Calculations on the Na + Cl system (two neutral atoms in free space) (lowest electronic state found, head-on collision, vs. center-of-mass energy) with scalar-relativistic PBE0 (remark: not checked against measurements) yield an internuclear separation at closest approach for E = 1000 eV of 0.3827 Å and an internuclear separation at closest approach for E = 3000 eV of 0.2336 Å.
With scalar-relativistic MP2, we obtain for the S + Ge system (two neutral atoms in free space) (lowest electronic state found, head-on collision, vs. center-of-mass energy) (remark: not checked against measurements) an internuclear separation at closest approach for E = 1 eV of 1.533 Å, an internuclear separation at closest approach for E = 3 eV of 1.488 Å, an internuclear separation at closest approach for E = 10 eV of 1.378 Å, an internuclear separation at closest approach for E = 30 eV of 1.203 Å, an internuclear separation at closest approach for E = 100 eV of 0.942 Å and an internuclear separation at closest approach for E = 300 eV of 0.710 Å.
Calculations on the Li + B system (two neutral atoms in free space) (lowest electronic state found, head-on collision, vs. center-of-mass energy) with scalar-relativistic MP2 (remark: not checked against measurements) yield an internuclear separation at closest approach for E = 1000 eV of 0.1211 Å and an internuclear separation at closest approach for E = 3000 eV of 0.0539 Å.
Calculations on the Sc + Cr system (two neutral atoms in free space) (lowest electronic state found, head-on collision, vs. center-of-mass energy) with scalar-relativistic ωB97M-V (remark: not checked against measurements) yield an internuclear separation at closest approach for E = 1000 eV of 0.4945 Å and an internuclear separation at closest approach for E = 3000 eV of 0.3309 Å.
With scalar-relativistic CCSD(T), we obtain for the S + Sr system (two neutral atoms in free space) (lowest electronic state found, head-on collision, vs. center-of-mass energy) (remark: not checked against measurements) an internuclear separation at closest approach for E = 1 eV of 1.895 Å, an internuclear separation at closest approach for E = 3 eV of 1.811 Å, an internuclear separation at closest approach for E = 10 eV of 1.624 Å, an internuclear separation at closest approach for E = 30 eV of 1.350 Å, an internuclear separation at closest approach for E = 100 eV of 1.055 Å and an internuclear separation at closest approach for E = 300 eV of 0.782 Å.
Calculations on the C + I system (two neutral atoms in free space) (lowest electronic state found, head-on collision, vs. center-of-mass energy) with scalar-relativistic PBE0 (remark: not checked against measurements) yield an internuclear separation at closest approach for E = 1 eV of 1.556 Å, an internuclear separation at closest approach for E = 3 eV of 1.491 Å, an internuclear separation at closest approach for E = 10 eV of 1.353 Å, an internuclear separation at closest approach for E = 30 eV of 1.164 Å, an internuclear separation at closest approach for E = 100 eV of 0.899 Å and an internuclear separation at closest approach for E = 300 eV of 0.655 Å.
Calculations on the P + Ag system (two neutral atoms in free space) (lowest electronic state found, head-on collision, vs. center-of-mass energy) with scalar-relativistic CCSD(T) (remark: not checked against measurements) yield an internuclear separation at closest approach for E = 1 eV of 1.804 Å, an internuclear separation at closest approach for E = 3 eV of 1.693 Å, an internuclear separation at closest approach for E = 10 eV of 1.497 Å, an internuclear separation at closest approach for E = 30 eV of 1.266 Å, an internuclear separation at closest approach for E = 100 eV of 1.009 Å and an internuclear separation at closest approach for E = 300 eV of 0.789 Å.
Calculations on the Al + Mn system (two neutral atoms in free space) (lowest electronic state found, head-on collision, vs. center-of-mass energy) with scalar-relativistic MP2 (remark: not checked against measurements; less sure, as one determinant describes the pair poorly) yield an internuclear separation at closest approach for E = 30 eV of 1.154 Å and an internuclear separation at closest approach for E = 100 eV of 0.896 Å.
With scalar-relativistic ωB97M-V, we obtain for the Al + Ni system (two neutral atoms in free space) (lowest electronic state found, head-on collision, vs. center-of-mass energy) (remark: not checked against measurements) an internuclear separation at closest approach for E = 1 eV of 1.641 Å, an internuclear separation at closest approach for E = 3 eV of 1.528 Å, an internuclear separation at closest approach for E = 10 eV of 1.330 Å, an internuclear separation at closest approach for E = 30 eV of 1.111 Å, an internuclear separation at closest approach for E = 100 eV of 0.875 Å and an internuclear separation at closest approach for E = 300 eV of 0.663 Å.
Calculations on the Br + Xe system (two neutral atoms in free space) (lowest electronic state found, head-on collision, vs. center-of-mass energy) with scalar-relativistic r2SCAN (remark: not checked against measurements) yield an internuclear separation at closest approach for E = 1 eV of 2.447 Å, an internuclear separation at closest approach for E = 3 eV of 2.205 Å, an internuclear separation at closest approach for E = 10 eV of 1.888 Å, an internuclear separation at closest approach for E = 30 eV of 1.573 Å, an internuclear separation at closest approach for E = 100 eV of 1.237 Å and an internuclear separation at closest approach for E = 300 eV of 0.946 Å.
Calculations on an isolated pair of neutral Cs and Lu atoms (lowest electronic state found, head-on collision, by centre-of-mass energy) with scalar-relativistic r2SCAN (remark: not checked against measurements) yield an internuclear separation at closest approach for E = 1 eV of 2.551 Å, an internuclear separation at closest approach for E = 3 eV of 2.286 Å, an internuclear separation at closest approach for E = 10 eV of 1.942 Å, an internuclear separation at closest approach for E = 30 eV of 1.615 Å, an internuclear separation at closest approach for E = 100 eV of 1.280 Å and an internuclear separation at closest approach for E = 300 eV of 1.001 Å.
With scalar-relativistic CCSD(T), we obtain for an isolated pair of neutral Be and Na atoms (lowest electronic state found, head-on collision, by centre-of-mass energy) (remark: not checked against measurements) an internuclear separation at closest approach for E = 1000 eV of 0.2092 Å and an internuclear separation at closest approach for E = 3000 eV of 0.1113 Å.
With scalar-relativistic PBE0, we obtain for an isolated pair of neutral V and Bi atoms (lowest electronic state found, head-on collision, by centre-of-mass energy) (remark: not checked against measurements; lacks spin-orbit coupling, which matters here) an internuclear separation at closest approach for E = 1 eV of 2.039 Å, an internuclear separation at closest approach for E = 3 eV of 1.926 Å, an internuclear separation at closest approach for E = 10 eV of 1.716 Å, an internuclear separation at closest approach for E = 30 eV of 1.468 Å, an internuclear separation at closest approach for E = 100 eV of 1.173 Å and an internuclear separation at closest approach for E = 300 eV of 0.901 Å.
With scalar-relativistic MP2, we obtain for an isolated pair of neutral Rb and Au atoms (lowest electronic state found, head-on collision, by centre-of-mass energy) (remark: not checked against measurements) an internuclear separation at closest approach for E = 1000 eV of 0.713 Å and an internuclear separation at closest approach for E = 3000 eV of 0.520 Å.
With scalar-relativistic LDA, we obtain for the Mn + Co system (two neutral atoms in free space) (lowest electronic state found, head-on collision, vs. center-of-mass energy) (remark: not checked against measurements) an internuclear separation at closest approach for E = 1 eV of 1.448 Å, an internuclear separation at closest approach for E = 3 eV of 1.388 Å, an internuclear separation at closest approach for E = 10 eV of 1.257 Å, an internuclear separation at closest approach for E = 30 eV of 1.098 Å, an internuclear separation at closest approach for E = 100 eV of 0.896 Å and an internuclear separation at closest approach for E = 300 eV of 0.701 Å.
With scalar-relativistic Hartree-Fock, we obtain for the Zr + Hg system (two neutral atoms in free space) (lowest electronic state found, head-on collision, vs. center-of-mass energy) (remark: not checked against measurements) an internuclear separation at closest approach for E = 1 eV of 2.510 Å, an internuclear separation at closest approach for E = 3 eV of 2.221 Å, an internuclear separation at closest approach for E = 10 eV of 1.875 Å, an internuclear separation at closest approach for E = 30 eV of 1.553 Å, an internuclear separation at closest approach for E = 100 eV of 1.233 Å and an internuclear separation at closest approach for E = 300 eV of 0.978 Å.